Calculated properties

[PBE+SOC] TiHfGe2 in P21/m, #11, keeping the HfTiSi2 lattice: N(E) within ~0.2 eV of EF = 0.228 states/eV per atom
[PBE] CuScF4 in R-3m: V/N = 12 Å³/atom